{"compound": "amorphous Si₃N₄, surface groups: 4.3 NH₂/nm² + 4.3 NH/nm²", "system": "(1-ethyl-1,4-cyclohexadiene)(ethylbenzene)ruthenium adsorbed on a full inhibitor layer of butanal (bound by butanal → C4H8O*; 0.9 per nm²), 1.16 nm² periodic slab, gas held at 10 Pa", "method": "transition-state theory on rev-vdW-DF2//r2SCAN+rVV10", "remark": "not checked against measurements; one patch of a glass that a learned potential made; the slab has a lower form; with estimated vibrations", "log10 of the equilibrium site occupancy (fraction of sites) by the intact molecule at 250 °C, neglecting reactions": -7.0}
{"compound": "Si substituting for Cu at the metastable form of the coincidence interface of Al-terminated θ-CuAl2(001) with Ta-terminated WC-type TaN(0001)", "system": "1 solute per 1.08 nm², 3:15 surface unit cell match, twist angle 15°, TaN strain 0.1% and -3.7%", "method": "RPBE", "remark": "not checked against measurements; an idealized interface, with no sites tried inside the TaN; the clean interface may be only metastable", "segregation energy at the most stable site, relative to a substitutional site in bulk CuAl₂ (negative = favorable segregation) [eV]": -1.05}
{"compound": "the gas-phase oxidative addition Ir(CH2CHCH2)(CO)3 + HCl → IrH(CH2CHCH2)Cl(CO)3", "method": "ωB97X-D3(BJ)", "remark": "the path may end in a higher isomer of the product", "q(Ir) (Hirshfeld, product) [e]": 0.12}
{"compound": "B2_ad → 2 B_ad on Mo(321)", "method": "RPBE//rev-vdW-DF2", "remark": "not checked against measurements", "surface reaction energy ΔE, each adsorbate in its own cell [eV]": 0.20}
{"compound": "am-SiO₂ with 4.1 F per nm² of surface", "system": "etch step (*O)2SiF2 + F(g) → (*O)SiF3 + *O• (F• breaking the Si-O back bond, from the Si side), 1.45 nm² cell, Si site starting with 1.56 and 1.58 Å bonds to F and 1.60 and 1.61 Å bonds to O", "method": "HSE06-D3(BJ)//r2SCAN+rVV10 with a CCSD(T) cluster correction", "remark": "this method missed its lab check on barriers; one patch of a glass that a learned potential made; one site of one small amorphous model; semilocal DFT tends to lower or remove radicals' barriers; the saddle covers only a later part of the step; the saddle covers only part of the step; the surface is metastable, as it has a lower form", "reverse activation barrier, Ea,rev [eV]": 0.78}
{"compound": "a-GaZnO (Ga:Zn = 5:1)", "system": "Ga atom (neighbours O at 1.81, 1.81 and 1.86 Å; nearest metal Ga at 2.72 Å; 1.59 Å from the defect) at an O vacancy (charge +1; the missing O was bonded to 3 Ga; nearest metals Ga at 1.6 Å, Ga at 1.7 Å, Ga at 2.6 Å, Ga at 3.3 Å and Ga at 3.4 Å)", "method": "HSE06 on r2SCAN geometries", "remark": "a learned potential made the glass; the structure isn't a minimum in HSE06; this form is never the stable one in HSE06", "s-orbital spin population in the atom's PAW sphere [electrons]": 0.042, "p component of the local spin magnetization in the PAW sphere [electrons]": 0.090, "d-orbital spin population in the atom's PAW sphere [electrons]": 0.016}
{"compound": "gas-phase reaction MoO2Cl2 → MoO2Cl + Cl", "method": "PBE0-D3(BJ)", "enthalpy of bond dissociation at 298 K [kJ/mol]": 411.9, "reaction entropy change at 298 K, 1 bar [J/(mol K)]": 148}
{"compound": "tetragonal zirconia", "system": "lithium in an interstitial position (Liᵢ), atoms exchanged with reservoirs of the pure elements", "method": "rev-vdW-DF2 with HSE06 band edges", "remark": "a lower state may be missing; not checked against measurements", "defect formation enthalpy with the Fermi energy at midgap [eV]": -0.82, "defect charge state q (EF at midgap) [e]": 1}
{"compound": "BMe3 adsorbed on bare W(110)", "system": "intact molecule, surface coverage 0.88 nm^-2", "method": "r2SCAN+rVV10", "remark": "this method missed its lab check", "adsorption energy, defined as E(adsorbate/surface) − E(surface) − E(free adsorbate) [eV]": -1.75}
{"compound": "OsAl", "space_group": "Pm3̄m", "system": "osmium-on-aluminum antisite defect (Os_Al)", "method": "RPBE + dilute-defect thermodynamics", "remark": "not checked against measurements; uses lower magnetic states in which it wasn't relaxed", "E_f^eff (300 °C, stoichiometric) [eV]": 1.03, "effective defect formation energy E_f,eff from the local Arrhenius slope of concentration at 300 °C, off-stoichiometric with 0.2 at.% excess Al [eV]": 2.05, "effective defect formation energy E_f,eff from the local Arrhenius slope of concentration at 300 °C, off-stoichiometric with 0.2 at.% excess Os [eV]": 0.00}
{"compound": "amorphous InGaZnO4", "system": "Zn atom (bonded to 4 O at 1.91 to 2.03 Å), defect-free, quenched sample 4", "method": "HSE06 on r2SCAN geometries", "remark": "such values missed their lab check; a learned potential made the glass", "C_Q (e²qQ/h) of ⁶⁷Zn [MHz]": 17.0}
{"compound": "the gas-phase dissociative ionization e⁻ + TaO(NH2)2 → Ta(NH2)2⁺ + O + 2 e⁻", "method": "B2GP-PLYP-D3(BJ)//ωB97X-D3(BJ)", "remark": "not checked against measurements; a ground state's spin is unsure", "0 K thermochemical threshold energy [eV]": 14.76}